{"formula": "monoclinic Tl2ReBr6", "sg": "C2/m", "xc": "DFT-HSE06", "remark": "not the ground state", "direction-averaged hole mass m_h (harmonic mean) [m_0]": 1.308, "maximum local spin moment [μ_B]": 2.221}
{"formula": "rhombohedral ordered Hg0.2Zn0.8Te", "sg": "R3m", "xc": "DFT-PBEsol", "direction-averaged hole mass m_h (harmonic mean) [m_0]": 0.149}